DFT results

intermetallic MgPtAl₂ in No. 63 by r2SCAN -> total magnetic moment per atom 0.00 Bohr magnetons per atom
NdAlGe₂O₇ in No. 14 by HSE06 (remark: 4f moments left out) -> total magnetic moment per atom 0.00 Bohr magnetons per atom